First-principles data

## O-vacancy defect close to the Al2O3 (amorphous)/ZnO(11-20) heterointerface, 0.5 Å into the ZnO from interface 1, at a site bonded to 1 Al + 3 Zn
HSE06 results
remark: one site in one model; this method missed its lab check
isotropic 67Zn hyperfine splitting constant of the atom bearing the most spin density, in the +1 charge state: 199.7 MHz